rev-vdW-DF2 run on elementary step SiCH3(ads) + H(ads) → CH4(ads) + Si(ads) on Ru(0001) (remark: this method missed its lab check; only an estimate, as no saddle converged) finished: activation barrier from the separately adsorbed reactants = 2.21 eV